Q: What does LAK give for TaZr5C4Si2 (space group P-3m1) (lattice parameters set to TaTi5C4Si2 values)?
A: The calculated bandgap energy is 0.0 eV.

Task: estimate the WC result for Se (space group C2/m).
Answer: calculated bandgap energy 0.0 eV
Measurements on Se (hexagonal, P3121) find a band gap of 1.74 eV (300 K).

Q: What does hybrid DFT (HSE06) give for CdZnSeTe (space group P3m1)?
A: The calculated bandgap energy is 1.6 eV.

Task: estimate the AM05 result for W7Mo (space group C2/m) (-1.2% biaxial strain in the (001) plane).
Answer: calculated bandgap energy 0.0 eV